Simulation summary

La₃Bi₂S in P-3m1, no. 164 by PBEsol -> compression modulus 62 GPa